First-principles data

formula & symmetry & case & theory & remark & result \\
\hline
substrate-free ultrathin film of anatase-type TiO$_2$ (parent space group I41/amd, (112) orientation, 6 cation layers) & - & 1 O replaced by 2 Cl apiece on each surface per 29 Å² cell & r²SCAN on r²SCAN+rVV10 geometries & not checked against measurements & γ$_{surf}$ (mean of both faces, relative to the crystal and free HCl and H2O at 0 K) 0.58 J/m²; ΔE per O → 2 Cl exchange vs. the bare slab (HCl in, H$_2$O out, negative if favorable) -0.743 eV; magnitude of the vacuum-level offset between the two faces 0.00 eV \\
cubic boron arsenide & - & H$_{i}$ migration, path: the lowest for long-range travel, charge -1 & DFT-r2SCAN & not checked against measurements & barrier height for migration 0.99 eV; ΔV$_m$ (> 0 if the migration barrier rises under compression) 0.5 Å3; dE_m/dε for in-plane biaxial strain, (001) plane (ε > 0 in tension, min. over orientations) -49 meV/%; highest slope of migration energy vs. tensile biaxial strain in the (001) plane among hop orientations 79 meV/%; (∂E$_m$/∂ε)_min over orientations, uniaxial stress along [110], tension positive -118 meV/%; maximum strain derivative of the migration barrier over orientations, uniaxial stress along [110] (tensile strain positive) 70 meV/% \\
atomic Cl adsorbed on bare AlN(10-10) & - & coverage 1.08 per nm² & r²SCAN+rVV10 & not checked against measurements & E$_{ads}$ (negative for stable adsorption) -3.27 eV; energy of adsorption from half an isolated Cl$_2$ molecule -1.96 eV \\
transition state in the aqueous oxidation of the Si-Si bond of Si(BH3⁻)(SiH3)(OH)-SiH3 (a cluster model of silicon with boron) by peracetic acid & - & 3 further explicit waters, etchant at 1 mol/L, one-step oxidation; at this point: 2 Si-O bonds form, Si-Si breaks, O-O breaks and 5 H transfers & B3LYP-D4/C-PCM & - & Si-Si bond distance (bond to the leaving group) 2.454 Å; abs(ν$_{imag}$) 581 cm^-1; forming Si–O bond distance 2.882 Å; angle of the bond being formed to the leaving-group bond 47 ° \\
a-SiO$_2$ with a surface OH coverage of 4.1 per nm² & - & reaction [C2H3O2]* + CoCp2 → C5H5* + [C2H3O2]Co(C5H5) (CoCp2 = bis(cyclopentadienyl)cobalt) at a full inhibitor layer of acetic acid (bound by AcOH + OH* → C2H3O2* + H2O; 3.4 per nm²), 1.45 nm² supercell, gas pressure 10 Pa & transition-state theory on optB88-vdW//r²SCAN+rVV10 & not checked against measurements; a higher saddle may lie on the way; from a constrained structure, not a true saddle; one patch of a glass that a learned potential made; the slab has a lower form; with estimated vibrations & common logarithm of the forward reaction rate coefficient (per second, from the adsorbed state) at 250 °C -2.8 \\
gaseous Mo(cod) & - & name: (1,5-cyclooctadiene)molybdenum & B2GP-PLYP-D3(BJ)//ωB97X-D3(BJ) & the singlet is spin-contaminated, so the true gap is probably about twice this & electronic energy difference (singlet minus triplet) 0.22 eV \\
slab model of the orthorhombic Pbcn HfO$_2$ (100) surface (free-standing, 6 cation layers) & - & indexed with a = 4.9 Å, b = 5.7 Å, c = 5.2 Å, clean slab biaxially strained by +1.5% & r²SCAN on r²SCAN+rVV10 geometries & not checked against measurements & γ$_{surf}$ (mean of both faces, relative to the equally strained crystal) 1.97 J/m²; E − E$_{bulk}$(monoclinic P21/c, unstrained) 726.0 meV per cation; energy of the corresponding bulk at the same strain with respect to unstrained monoclinic (P21/c) bulk 97.4 meV per cation; magnitude of the vacuum-level offset between the two faces 0.00 eV \\
isolated Se adatom on an unsupported 1T-PtSe$_2$ monolayer & - & - & r²SCAN+rVV10 & depends on the cell's size; not checked against measurements & ΔE$_f$ (q = 0, solid Se reference) 0.73 eV; zero-charge formation energy in Pt-rich growth conditions 1.26 eV; zero-charge formation energy in Se-rich growth conditions 0.73 eV \\
amorphous InGaZnO4 & - & In atom (bonded to 6 O; 2.70 Å from the defect) at interstitial H (charge +1; as a hydroxyl; nearest metals Zn at 2.2 Å, Ga at 2.4 Å, In at 2.7 Å, Ga at 2.8 Å and In at 2.9 Å) & HSE06 on r²SCAN geometries & such values missed their lab check, which had only other elements; a learned potential made the glass & ¹¹⁵In NMR quadrupolar coupling parameter C_Q 191 MHz \\
cubic diamond (carbon) & - & substitutional Cr dopant & DD-RSH-CAM & this charge state isn't settled & Cr–C nearest-neighbour bond length for charge 0 1.77 Å; off-center displacement of Cr (charge state 0) 0.03 Å; Cr–C nearest-neighbour bond length for charge -1 1.77 Å; off-center displacement of Cr (charge state -1) 0.02 Å \\
amorphous Ga$_2$O$_3$ (a-Ga$_2$O$_3$) & - & O atom (bonded to 3 Ga; 2.96 Å from the defect) at an O vacancy (charge 0; the missing O was bonded to 3 Ga; nearest metals Ga at 1.5 Å, Ga at 1.7 Å, Ga at 2.0 Å, Ga at 2.8 Å and Ga at 3.1 Å) & HSE06 on r²SCAN geometries & such values missed their lab check; a learned potential made the glass & ¹⁷O quadrupolar coupling constant C_Q 5.33 MHz \\
Si dangling bond (backed by three N) with added OH near the interface of Si3N4 on the polar faces of GaN & - & 1.0 Å inside the a-Si$_3$N$_4$ layer, measured from interface 2 with the N-face (000$\bar{1}$) of GaN & DFT-r2SCAN & one site in one model; this method missed its lab check & O–H separation at charge state 0 0.967 Å; O-H stretch harmonic vibrational frequency in the 0 charge state 3653 cm^-1; anharmonic oxygen-hydrogen stretching wavenumber, charge 0 3425 cm^-1; harmonic vibrational frequency of the O-D stretch, charge 0 2660 cm^-1; anharmonic O-D LVM wavenumber, q = 0 2539 cm^-1 \\
free pair of neutral phosphorus and molybdenum atoms & - & lowest potential curve found, separated-atom asymptote set to zero & scalar-relativistic CCSD(T) & not checked against measurements & V(r = 1.2 Å) 43.29 eV; V(r = 1.3 Å) 27.14 eV; V(r = 1.4 Å) 16.11 eV; V(r = 1.5 Å) 8.752 eV; V(r = 1.6 Å) 3.889 eV; V(r = 1.8 Å) -1.170 eV \\
4H-SiC & P63mc & C on Si's site next to Cl on C's site, 4H polytype, charge +1, Cs symmetry, atom: the defect's C, with 3 C as neighbours & DFT-r2SCAN & - & ω$_E$ (stiffest axis, all other atoms clamped) 737 cm^-1; Einstein-oscillator wavenumber ν̃_E for one atom vibrating along its second-stiffest axis in an otherwise rigid lattice 732 cm^-1; single-atom vibrational frequency in the softest direction with all other atoms frozen 508 cm^-1 \\
magnesium oxide & - & Cl atom occupying an O lattice site, charge +1, atom: O with 6 Mg at 1.94 to 2.13 Å, 4.3 Å from the defect & HSE06 ΔSCF on r²SCAN geometries & such values missed their lab check & O 1s BE shift vs. pristine crystal 0.53 eV \\
surface reaction Rh(CH$_2$CHCH$_2$)(CO)$_2$(a) → Rh(CO)$_2$(a) + CH$_2$CHCH$_2$(a) on Si-terminated MnP-structured RhSi(011) (axes b < a < c) & - & - & RPBE//rev-vdW-DF2 & this method puts whole depositions too far uphill & energy of reaction with all species adsorbed separately -0.83 eV \\
adsorbate-free CoSi$_2$(111) cut to expose an intact Si-Co-Si sandwich layer & - & C atom (bonded to 3 H and C; one of 2 alike) of intact adsorbed AlMe2(OiPr), adsorbed at an areal density of 0.91/nm² & r²SCAN on r²SCAN+rVV10 geometries & at best metastable, as a reacted form is lower & Bader effective charge of carbon in the ground state 0.08 e; Bader charge on core-ionised C, counting the hole's positive charge -1.09 e; Bader electrons gained by the adsorbate upon core-hole creation (overestimates the charge transfer) 0.31 \\
zinc-blende BP & F-43m & S on P's site, charge +1 & DFT-HSE06 & - & d_S–B (4 nearest B) 1.97 Å; S–B bond-stretching force constant (4 nearest B neighbours) 5.4 eV/Å² \\
the second transition state in the aqueous cleavage of the Si-Si bond of Si(AsH2)(SiH3)(OH)-SiH3 (a cluster model of silicon with arsenic) by F⁻ & - & 3 further explicit waters, etchant at 1 mol/L, associative path; at this point: Si-Si breaks and H transfer & B3LYP-D4/C-PCM & - & Si-Si bond distance (bond to the leaving group) 3.518 Å; abs(ν$_{imag}$) 72 cm^-1 \\
Ti$_2$AlC & P6$_3$/mmc & H in an interstitial position, in equilibrium with H$_2$ at 1 bar, compound phases excluded & r²SCAN+rVV10 on rescaled r²SCAN geometries & not checked against measurements; beyond the dilute limit, so only a formal value & log10 of the equilibrium concentration of dissolved H in atoms per host atom at 100 °C 0.3; log10 of the equilibrium concentration of dissolved H in atoms per host atom at 400 °C -1.4 \\
nitrogen substituting for oxygen in amorphous indium gallium zinc oxide (In:Ga:Zn = 1:3:2) & - & substituting for O that had Ga neighbors at 1.86, 1.87 and 2.19 Å and one In at 2.30 Å, Fermi energy at the conduction band edge, with respect to ½N$_2$ and ½O$_2$ & HSE06 (relaxed in HSE06) & a learned potential made the glass; not checked against measurements, and a related check on crystals missed; one site in one model; includes a lasting rearrangement of the glass & formation energy in charge state +1 5.64 eV \\
bare ruthenium(0001) & - & reaction Hf(NEtMe)4 → Hf(NEtMe)3* + NEtMe* (Hf(NEtMe)4 = tetrakis(ethylmethylamido)hafnium) at a full inhibitor layer of acetylacetone (enol) (bound by Hacac → C5H7O2* + ½ H2; 2.5 per nm²), surface cell area 1.57 nm² & r²SCAN+rVV10 & the inhibitors move aside, over an unknown barrier & transition-state Hf–N distance (reacting atoms) 2.67 Å; transition-state N–Ru distance (reacting atoms) 2.26 Å \\
bare RuAl(110) & - & C atom (in C4H10AlO; bonded to 3 H and Al) of reacted AlMe2(OiPr) (split into C4H10AlO (on Al and Ru) and CH3 (on Ru)), coverage 1.00 per nm² & PBEsol ΔSCF on r²SCAN+rVV10 geometries & not checked against measurements; other products may be lower; the hole is probably overscreened in this small cell & C 1s core-level shift vs. C bonded to 3 H and Al in gaseous AlMe2(OiPr) (adsorbate-free surface work function added) -1.22 eV \\
reaction MoH2Cp2(g) + 2 SiH4(g) → MoSi2(s) + 5 C2H2(g) + 5 H2(g) & - & - & ωB97M(2) with measured sublimation enthalpies and rev-vdW-DF2's formation energy of the solid & the same calculation in ωB97M-V missed its lab check & enthalpy of reaction at 298 K 7.83 eV \\